At the DD-PBE0 level, the fluorine-on-oxygen substitutional defect in InGaZnO<sub>4</sub> (amorphous, low density, 5.53 g/cm³) (first shell of the O site before the defect is introduced: Ga at 1.91 Å, Zn at 2.01, 2.03 and 2.19 Å) (remark: a learned potential made the glass; not checked against measurements; one site in one model) shows a transition level below conduction band (+1/-1) of -0.05 eV.